Simulation summary

At the SevenNet-0 (machine-learned potential) level, Hf2Ru2AsP (space group P-6) shows a ΔE_f of -1.0 eV/atom.